Within r2SCAN+D4, a two-dimensional crystal of AlPS4 (No. 12) (thickness 1 layer) is found to have a me* of 0.47 m₀.
Ga5P3As2 (Imm2) was studied in DFT-r2SCAN (remark: doubtful), where its me* equals 0.19 m₀.
Within DFT-r2SCAN, Na2ZnTiSSe3 (No. 8) (remark: doubtful) is found to have a me* of 0.89 m₀.
Cu4Cd2HfSnS8 (No. 38) was studied in DFT-HSE06, where its me* equals 0.23 m₀.
Ge3Se5O (P1) was studied in DFT-r2SCAN, where its me* equals 0.62 m₀.
Sb6S4Te5 (No. 12) was studied in MS-B86bl, where its me* equals 0.20 m₀.
ordered ZnS0.8Te0.2 (No. 82) was studied in DFT-PBEsol, where its me* equals 0.14 m₀.
Within HSE06+D3(BJ), RaGa2Br6 (R3) is found to have a me* of 1.18 m₀.
Within DFT-PBEsol, Mg2Cd2S2TeSe (No. 6) is found to have a me* of 0.16 m₀.
Within DFT-PBEsol, GaAl2P2Sb (Cm) is found to have a me* of 0.34 m₀.
Within DFT-PBEsol, ordered AlP0.4Sb0.6 (No. 44) is found to have a me* of 0.35 m₀.
InAl2Ga2BP6 (No. 8) was studied in DFT-r2SCAN, where its me* equals 0.23 m₀.
Within AM05, Al3GaTeSeS2 (No. 6) is found to have a me* of 0.56 m₀.
A sheet of ThOPo (P4/nmm) (2 layers) was studied in HSE06+D3(BJ), where its me* equals 0.25 m₀.
Within DFT-r2SCAN, KRb4AuO2Te (No. 123) is found to have a me* of 0.90 m₀.
Within DFT-PBEsol, the francium tin telluride FrSnTe3 (No. 2) (remark: doubtful: it relaxed to a cell whose proportions differ from the given one's by over 8%) is found to have a me* of 0.60 m₀.
Within r2SCAN+D3(BJ), Ca2MoN3 (P-1) is found to have a me* of 0.93 m₀.
Li2AlGaTe4 (I-4) was studied in DFT-PBEsol, where its me* equals 0.49 m₀.
A two-dimensional crystal of ordered MoSe1.5Te0.5 (No. 12) (thickness 1 layer) was studied in HISS+SOC, where its me* equals 0.47 m₀.
Within r2SCAN+D3(BJ), a two-dimensional crystal of Mo2SSeTe2 (No. 8) (4 ML) is found to have a me* of 0.67 m₀.
Within DFT-PBEsol, Zn2OS (No. 122) is found to have a me* of 0.15 m₀.
BaSrCrNbO6 (No. 216) was studied in DFT-r2SCAN (remark: not the ground state), where its me* equals 0.61 m₀.
CsIBrF (No. 139) was studied in DFT-r2SCAN, where its me* equals 0.40 m₀.
CrAsSe (P213) was studied in DFT-r2SCAN (remark: doubtful), where its me* equals 0.42 m₀.
Within DFT-PBEsol, Ca3Y3As2PS3 (No. 8) (remark: doubtful: the gap is so narrow that the bands may be inverted) is found to have a me* of 0.26 m₀.
Within r2SCAN+D4, the rubidium calcium zinc selenide Rb2CaZn2Se4 (No. 12) is found to have a me* of 0.24 m₀.
Within DFT-HSE06, Rb2Na4AsP (No. 25) is found to have a me* of 0.13 m₀.
Within DFT-PBEsol, the gold copper gallium oxide AuCuGa2O4 (No. 187) (remark: doubtful: the gap is so narrow that the bands may be inverted) is found to have a me* of 0.43 m₀.
the barium zirconium manganese oxide Ba2ZrMnO6 (No. 225) was studied in DFT-PBEsol (remark: not the ground state; doubtful), where its me* equals 0.82 m₀.
Zn8S6TeSe (No. 6) was studied in N12, where its me* equals 0.18 m₀.
Cd2Si2PAs3 (No. 5) was studied in rSCAN, where its me* equals 0.11 m₀.
Within DFT-r2SCAN, CsRbCdPb (Ama2) is found to have a me* of 0.54 m₀.